Simulation summary

tetragonal (P42/nmc) HfO2 with La on 3.12% of the cation sites and V on 3.12% of the cation sites, stress-free, one quasi-random Hf30LaVO64 cell by r2SCAN+rVV10 (remark: the tetragonal cell is distorted, and is tetragonal only on average) -> average Bader charge per La atom 2.15 e, average Bader charge per Hf atom 2.73 e, average Bader charge per V atom 2.31 e, average Bader charge per O atom -1.35 e